We ran ωB97M-V/SMD//B3LYP-D4 on the fourth intermediate in the aqueous cleavage of the Si-N bond of Si(NH2)F2-NHSiH3 (a cluster model of silicon nitride) by H2F3⁻ (3 further explicit waters, etchant at 1 mol/L, associative path; at this point: adduct) and found that its Wiberg bond order (WBO) of the silicon–nitrogen bond to the leaving group is 0.42, its IAO net charge q(Si) of the central atom is 1.91 e, its leaving N atom charge (IAO) is -0.93 e and its Wiberg bond index of the newly formed Si–O bond is 0.60.

When the intermediate in the aqueous cleavage of the Si-N bond of Si(CH3)(OH)2-NHSiH3 (a cluster model of SiCN) by OH⁻ with N(CH3)4⁺ (3 further explicit waters, etchant at 1 mol/L, its parts already together, associative path; at this point: adduct) is calculated with ωB97M-V/SMD//B3LYP-D4, the Wiberg bond order (WBO) of the silicon–nitrogen bond to the leaving group is 0.73, the IAO net charge q(Si) of the central atom is 1.72 e and the leaving N atom charge (IAO) is -1.17 e.

When INT3 of Si-N bond cleavage in the Si₃N₄ cluster model Si(NHSiH<sub>3</sub>)(NH<sub>2</sub>)<sub>2</sub>-NH<sub>2</sub> by H<sub>3</sub>PO<sub>4</sub> in aqueous solution (3 further explicit waters, etchant at 1 mol/L, associative path; at this point: adduct) is calculated with ωB97M-V/SMD//B3LYP-D4, the Wiberg bond order (WBO) of the silicon–nitrogen bond to the leaving group is 0.73, the leaving N atom charge (IAO) is -0.99 e and the Wiberg bond index of the newly formed Si–O bond is 0.71.

When the third intermediate (INT3) in the NH<sub>3</sub>-assisted aqueous hydrolysis of the Si-N bond of Si(NHSiH<sub>3</sub>)(NH<sub>2</sub>)<sub>2</sub>-NH<sub>2</sub>, a silicon nitride cluster model (3 further explicit waters, etchant at 1 mol/L, associative path; at this point: adduct) is calculated with ωB97M-V/SMD//B3LYP-D4, the Wiberg bond order (WBO) of the silicon–nitrogen bond to the leaving group is 0.35, the IAO net charge q(Si) of the central atom is 1.72 e, the leaving N atom charge (IAO) is -0.77 e and the Wiberg bond index of the newly formed Si–O bond is 0.59.

We ran ωB97M-V/SMD//B3LYP-D4 on the second intermediate in the aqueous cleavage of the Si-N bond of Si(NH2)(OH)2-NH2 (a cluster model of silicon nitride) by HF with H3PO4 (3 further explicit waters, etchant at 1 mol/L, its parts already together, associative path; at this point: adduct) and found that its Wiberg bond order (WBO) of the silicon–nitrogen bond to the leaving group is 0.46, its IAO net charge q(Si) of the central atom is 1.83 e, its leaving N atom charge (IAO) is -0.77 e and its Wiberg bond index of the newly formed Si–F bond is 0.50.

When the intermediate in the aqueous cleavage of the Si-N bond of Si(OSiH3)3-NHSiH3 (a cluster model of silicon oxynitride) by two HF (3 further explicit waters, etchant at 1 mol/L, its parts already together, associative path; at this point: adduct) is calculated with ωB97M-V/SMD//B3LYP-D4, the Wiberg bond order (WBO) of the silicon–nitrogen bond to the leaving group is 0.43, the IAO net charge q(Si) of the central atom is 1.88 e, the leaving N atom charge (IAO) is -0.94 e and the Wiberg bond index of the newly formed Si–F bond is 0.49.

We ran ωB97M-V/SMD//B3LYP-D4 on the first intermediate in the aqueous cleavage of the Si-N bond of SiCl(OH)2-NHSiH3 (a cluster model of nitride with leftover Cl) by water (helped by NH3) (3 further explicit waters, etchant at 1 mol/L, associative path; at this point: adduct) and found that its Wiberg bond order (WBO) of the silicon–nitrogen bond to the leaving group is 0.78, its IAO net charge q(Si) of the central atom is 1.77 e and its leaving N atom charge (IAO) is -1.18 e.

When the first transition state in the aqueous cleavage of the Si-N bond of Si(NH2)2(OH)-NHSiH3 (a cluster model of silicon nitride) by F⁻ (no further explicit waters, etchant at 1 mol/L, associative path; at this point: Si-F forms) is calculated with ωB97M-V/SMD//B3LYP-D4, the Wiberg bond order (WBO) of the silicon–nitrogen bond to the leaving group is 0.71, the IAO net charge q(Si) of the central atom is 1.78 e, the leaving N atom charge (IAO) is -1.21 e and the Wiberg bond index of the forming Si–F bond is 0.18.

When the second intermediate in the aqueous cleavage of the Si-N bond of SiF3-NHSi(OH)3 (a cluster model of silicon nitride) by water (3 further explicit waters, in pure water, associative path; at this point: adduct) is calculated with ωB97M-V/SMD//B3LYP-D4, the Wiberg bond order (WBO) of the silicon–nitrogen bond to the leaving group is 0.75, the IAO net charge q(Si) of the central atom is 1.97 e, the leaving N atom charge (IAO) is -1.22 e and the Wiberg bond index of the newly formed Si–O bond is 0.64.

When the second intermediate in the aqueous cleavage of the Si-N bond of Si(NH<sub>2</sub>)<sub>3</sub>-NH<sub>2</sub> (a cluster model of silicon nitride) by water (4 further explicit waters, in pure water, associative path; at this point: adduct) is calculated with ωB97M-V/SMD//B3LYP-D4, the Wiberg bond order (WBO) of the silicon–nitrogen bond to the leaving group is 0.37, the IAO net charge q(Si) of the central atom is 1.73 e, the leaving N atom charge (IAO) is -0.77 e and the Wiberg bond index of the newly formed Si–O bond is 0.58.

We ran ωB97M-V/SMD//B3LYP-D4 on the intermediate in the aqueous cleavage of the Si-N bond of Si(CH2SiH3)(OH)2-NHSiH3 (a cluster model of SiCN) by H2PO4⁻ (3 further explicit waters, etchant at 1 mol/L, associative path; at this point: adduct) and found that its Wiberg bond order (WBO) of the silicon–nitrogen bond to the leaving group is 0.33, its IAO net charge q(Si) of the central atom is 1.75 e and its leaving N atom charge (IAO) is -0.94 e.

When the second intermediate in the aqueous cleavage of the Si-N bond of SiF3-N(SiH3)2 (a cluster model of silicon nitride) by H2O2 (keeping its O-O bond) (3 further explicit waters, etchant at 1 mol/L, associative path; at this point: adduct) is calculated with ωB97M-V/SMD//B3LYP-D4, the Wiberg bond order (WBO) of the silicon–nitrogen bond to the leaving group is 0.73, the IAO net charge q(Si) of the central atom is 1.96 e, the leaving N atom charge (IAO) is -1.33 e and the Wiberg bond index of the newly formed Si–O bond is 0.66.

When the second transition state in the aqueous cleavage of the Si-N bond of Si(NH2)2-NH in the ring Si(NH2)2NH(SiH2NH)3 (a cluster model of silicon nitride) by HF2⁻ (3 further explicit waters, etchant at 1 mol/L, associative path; at this point: 2 H transfers) is calculated with ωB97M-V/SMD//B3LYP-D4, the Wiberg bond order (WBO) of the silicon–nitrogen bond to the leaving group is 0.53, the IAO net charge q(Si) of the central atom is 1.75 e and the leaving N atom charge (IAO) is -0.97 e.

We ran ωB97M-V/SMD//B3LYP-D4 on the fifth intermediate in the aqueous cleavage of the Si-N bond of Si(NH2)2(OH)-NHSiH3 (a cluster model of silicon nitride) by HF (2 further explicit waters, etchant at 1 mol/L, associative path; at this point: adduct) and found that its Wiberg bond order (WBO) of the silicon–nitrogen bond to the leaving group is 0.48, its IAO net charge q(Si) of the central atom is 1.81 e, its leaving N atom charge (IAO) is -0.98 e and its Wiberg bond index of the newly formed Si–F bond is 0.47.

When the third transition state in the aqueous cleavage of the Si-N bond of Si(NH2)2(OH)-NHSiH3 (a cluster model of silicon nitride) by water (1 further explicit water, in pure water, associative path; at this point: H transfer) is calculated with ωB97M-V/SMD//B3LYP-D4, the Wiberg bond order (WBO) of the silicon–nitrogen bond to the leaving group is 0.41, the IAO net charge q(Si) of the central atom is 1.77 e and the leaving N atom charge (IAO) is -0.95 e.

When the second transition state in the aqueous cleavage of the Si-N bond of Si(NH2)2F-N(SiH3)2 (a cluster model of silicon nitride) by HO2⁻ (keeping its O-O bond) (3 further explicit waters, etchant at 1 mol/L, associative path; at this point: H transfer) is calculated with ωB97M-V/SMD//B3LYP-D4, the Wiberg bond order (WBO) of the silicon–nitrogen bond to the leaving group is 0.71, the IAO net charge q(Si) of the central atom is 1.79 e and the leaving N atom charge (IAO) is -1.31 e.

When the first transition state of wet H<sub>3</sub>PO<sub>4</sub> etching of the Si-N bond in Si(NH<sub>2</sub>)(OH)<sub>2</sub>-N(SiH<sub>3</sub>)<sub>2</sub>, a silicon nitride cluster model, with H<sub>3</sub>O⁺ in the solution (3 further explicit waters, etchant at 1 mol/L, its parts already together, associative path; at this point: Si-O forms) is calculated with ωB97M-V/SMD//B3LYP-D4, the Wiberg bond order (WBO) of the silicon–nitrogen bond to the leaving group is 0.78, the IAO net charge q(Si) of the central atom is 1.83 e, the leaving N atom charge (IAO) is -1.33 e and the Wiberg bond index of the forming Si–O bond is 0.18.

When the transition state of the second step of aqueous silicon–nitrogen bond cleavage by H<sub>3</sub>PO<sub>4</sub> in the silicon nitride model compound SiF<sub>3</sub>–NHSiH<sub>3</sub> (6 further explicit waters, etchant at 1 mol/L, associative path; at this point: H transfer) is calculated with ωB97M-V/SMD//B3LYP-D4, the Wiberg bond order (WBO) of the silicon–nitrogen bond to the leaving group is 0.63, the IAO net charge q(Si) of the central atom is 2.00 e and the leaving N atom charge (IAO) is -1.07 e.

When the first intermediate of aqueous Si-N bond cleavage by H2O, assisted by NH<sub>3</sub>, in Si(NH<sub>2</sub>)(OH)<sub>2</sub>-NH<sub>2</sub> (silicon nitride cluster model) (3 further explicit waters, etchant at 1 mol/L, associative path; at this point: adduct) is calculated with ωB97M-V/SMD//B3LYP-D4, the Wiberg bond order (WBO) of the silicon–nitrogen bond to the leaving group is 0.35, the IAO net charge q(Si) of the central atom is 1.78 e and the leaving N atom charge (IAO) is -0.76 e.

When the second intermediate in the aqueous cleavage of the Si-N bond of Si(OH)2F-NHSiH3 (a cluster model of silicon nitride) by HF with H3PO4 (3 further explicit waters, etchant at 1 mol/L, its parts already together, associative path; at this point: adduct) is calculated with ωB97M-V/SMD//B3LYP-D4, the Wiberg bond order (WBO) of the silicon–nitrogen bond to the leaving group is 0.41, the IAO net charge q(Si) of the central atom is 1.89 e and the leaving N atom charge (IAO) is -0.93 e.

We ran ωB97M-V/SMD//B3LYP-D4 on the second transition state in the aqueous cleavage of the Si-N bond of SiCl(OH)2-NHSiH3 (a cluster model of nitride with leftover Cl) by HF with HCl (3 further explicit waters, etchant at 1 mol/L, its parts already together, associative path; at this point: Si-N breaks) and found that its Wiberg bond order (WBO) of the silicon–nitrogen bond to the leaving group is 0.17, its IAO net charge q(Si) of the central atom is 1.79 e and its leaving N atom charge (IAO) is -1.00 e.

We ran ωB97M-V/SMD//B3LYP-D4 on the second saddle point for aqueous scission of the Si-N bond in Si(NH<sub>2</sub>)F<sub>2</sub>-NHSiH<sub>3</sub> by OH⁻ in the presence of N(CH<sub>3</sub>)<sub>4</sub>⁺ (silicon nitride cluster model) (3 further explicit waters, etchant at 1 mol/L, its parts already together, associative path; at this point: H transfer) and found that its Wiberg bond order (WBO) of the silicon–nitrogen bond to the leaving group is 0.48, its IAO net charge q(Si) of the central atom is 1.88 e and its leaving N atom charge (IAO) is -1.05 e.

When the third transition state in the aqueous cleavage of the Si-N bond of Si(OSi(OH)3)(OH)2-NHSiH3 (a cluster model of nitride with silica on it) by F⁻ with NH4⁺ (3 further explicit waters, etchant at 1 mol/L, its parts already together, associative path; at this point: H transfer) is calculated with ωB97M-V/SMD//B3LYP-D4, the Wiberg bond order (WBO) of the silicon–nitrogen bond to the leaving group is 0.36, the IAO net charge q(Si) of the central atom is 1.88 e and the leaving N atom charge (IAO) is -0.94 e.

We ran ωB97M-V/SMD//B3LYP-D4 on the fifth intermediate in the aqueous cleavage of the Si-N bond of SiF3-NHSiF3 (a cluster model of silicon nitride) by HF2⁻ (3 further explicit waters, etchant at 1 mol/L, associative path; at this point: adduct) and found that its Wiberg bond order (WBO) of the silicon–nitrogen bond to the leaving group is 0.36, its IAO net charge q(Si) of the central atom is 1.98 e, its leaving N atom charge (IAO) is -1.00 e and its Wiberg bond index of the newly formed Si–O bond is 0.51.